{"compound": "perfect crystal of bcc Mo", "system": "mode I loading normal to (321) at 0 K, fixed cross-section, no shear, slip suppressed by the minimum cell size, tension positive", "method": "r²SCAN", "normal stress (at 18% strain) [GPa]": 39.8, "normal stress (at 21% strain) [GPa]": 41.8, "normal stress (at 24% strain) [GPa]": 43.2, "normal stress (at 27% strain) [GPa]": 44.0, "normal stress (at 30% strain) [GPa]": 44.4, "normal stress (at 33% strain) [GPa]": 44.6}